First-principles data

We ran r²SCAN on a Ga atom (bonded to 4 O; 3.88 Å from the defect) at an O vacancy (charge +2; the missing O was bonded to 3 Ga; nearest metals Ga at 2.0 Å, Ga at 2.1 Å, Ga at 2.7 Å, Ga at 2.7 Å and Zn at 3.2 Å) in non-crystalline Ga-Zn oxide of metal composition Ga:Zn = 5:1 (remark: such values missed their lab check; a learned potential made the glass) and found that its quadrupole coupling C_Q of ⁷¹Ga is 17.4 MHz and its field-gradient asymmetry η is 0.58.

We ran r²SCAN+rVV10 on hydroxyl-covered MgO(111) with a starting bridging OH coverage of 13.1 nm⁻², after HCl adsorption to 1.1 nm⁻² (0.92 nm² cell) (remark: from a provisional projection) and found that its mean H-O ICOHP (added H bonded to 1 O) is -9.18 eV and its mean H-O bond order ICOBI (added H bonded to 1 O) is 0.75.

We ran PBEsol ΔSCF on r²SCAN+rVV10 geometries on a surface W atom (bonded to 10 W, and to N of the adsorbate; 0.2 Å above the adsorbate-free surface's top heavy atom; one of 3 alike) beside intact adsorbed Zr(NMe2)4 on adsorbate-free W(110) (coverage 0.88 per nm²) (remark: its lab check passed, but had no case like this; at best metastable, as a reacted form is lower) and found that its core-level W 4f7/2 binding energy (from the Fermi level, calibrated to one measured line) is 31.29 eV and its core-level W 4f7/2 binding-energy shift (relative to the substrate's own line) is -0.10 eV.

When an O atom (bonded to 1 In, 1 Ga and 2 Zn; 3.07 Å from the defect) at an O vacancy holding one H (charge -1; as H on metal; the missing O was bonded to 3 In; nearest metals In at 1.7 Å, In at 1.7 Å, In at 2.2 Å, Zn at 3.1 Å and Zn at 3.3 Å) in low-density a-InGaZnO4 (ρ = 4.75 g/cm³) is calculated with r²SCAN (remark: such values missed their lab check; a learned potential made the glass; it may ionize in a larger cell; metals trap two of the electrons, and in HSE06 such forms are almost never as stable as charge +1; the sign means little, as η is near 1), the quadrupole coupling C_Q of ¹⁷O is 3.48 MHz and the field-gradient asymmetry η is 0.95.

We ran r²SCAN on an extra S atom in amorphous W2N (in one cell, at the most stable site, with nearby atoms W 2.31, W 2.37, W 2.46, W 2.47, W 2.53 Å away) (remark: a most stable site has a host atom moved to another place, and a lower one may have been missed; a learned potential made the glass) and found that its vibrational frequency of S in the fixed host (lowest of three modes) is 270 cm⁻¹, its vibrational frequency of S in the fixed host (middle of three modes) is 394 cm⁻¹ and its vibrational frequency of S in the fixed host (highest of three modes) is 460 cm⁻¹.

We ran GGA-PBEsol on the band of the bend of OH bonded to two Al (the 2nd highest in wavenumber of 3 such; one mode per cell) at the reacting site before the step Ru(dmbd)(CO)3 → Ru(dmbd)(CO)2* + CO (dmbd = 2,3-dimethylbutadiene) on α-Al2O3(0001) (hydroxylated, bridging OH: 15.3 nm⁻²) (1.4 nm² cell) (remark: not checked against measurements; less sure, as it couples to atoms that were held) and found that its infrared intensity (per cell, field normal to the surface) is 0.0 km/mol.

We ran r²SCAN on diffusion of the pair of substitutional P and a vacancy on Al sites along the Σ11 (113)[1-10] symmetric tilt grain boundary in L12 Al3Sc (remark: not checked against measurements; a lower path may exist) and found that its migration barrier (along [1-10]) is 1.45 eV, its migration barrier (along [33-2]) is 1.58 eV, its migration barrier in the easiest direction minus the bulk's is 0.16 eV and its migration barrier in the easiest direction minus the bulk's, plus the segregation energy is -0.49 eV.

When an O atom (in ClMoO2; bonded to Mo, and to 2 Ni of the surface) of reacted MoO2Cl2 (split into ClMoO2 (on Ni) and Cl (on Ni)) on adsorbate-free Ni(111) (coverage 1.20 per nm²) is calculated with PBEsol ΔSCF on r²SCAN+rVV10 geometries (remark: its lab check passed, but had no case like this; other products may be lower), the core-level O 1s binding energy (from the Fermi level, calibrated to one measured line) is 530.50 eV.